mBEEF predicts that the (001) surface of BaInSb (Pnma) (9.9 Å film) (remark: doubtful) has a work function Φ of 3.6 eV.
DFT-HSE06 predicts that a (110) film of Ag2RuSc3 (about 9 Å thick (on the ordered crystal's own axes)) has a work function Φ of 3.7 eV.